DFT results

crystal & symmetry & observed & method & remark & E_form [eV per atom] \\
\hline
Ti4N & Pm-3m, no. 221 & - & SCAN & - & -0.86 \\
MgCdHgCuO4 & Cm, no. 8 & - & r²SCAN & - & -1.18 \\
TiTaAl2 & Cmmm, no. 65 & - & PET-OMAD-S (machine-learned potential) & - & -0.33 \\
NiAu2Ag & Cm, no. 8 & - & PBEsol & - & 0.11 \\
ordered Ta0.5Nb0.5As & Pc, no. 7 & - & r²SCAN & - & -0.72 \\
Ga2SeTe2 & Cc, no. 9 & - & r²SCAN & - & -0.50 \\
CaYTeSe & R3m, no. 160 & - & PBEsol & - & -1.72 \\
MgSiAs2 & Pna21, no. 33 & - & r²SCAN & - & -0.42 \\
TiMn2O6 & P-31m, no. 162 & - & PBEsol & not the ground state & -2.18 \\
TlO3Cl & R3m, no. 160 & TlO3Cl (phase not stated): formation enthalpy = -0.278 eV/atom (298 K) & RPA@r2SCAN & - & -0.27 \\
Ta2V3Mn & R-3m, no. 166 & - & RPA@r2SCAN & - & -0.25 \\
Zr2TiS3Se3 & R3, no. 146 & - & r²SCAN & doubtful: it includes the strain energy of another functional's geometry & -1.59 \\
InGeSb2 & R-3m, no. 166 & - & LDA & - & 0.05 \\
LaSi2Al2 & I4/mmm, no. 139 & - & vdW-DF3-opt2 & - & -0.41 \\
Fe5Ir & C2/m, no. 12 & - & r2SCAN+rVV10 & doubtful: it includes the strain energy of another functional's geometry & -0.11 \\
LuGaO3 & Imma & - & PBEsol+D3 & doubtful: it includes the strain energy of another functional's geometry & -2.74 \\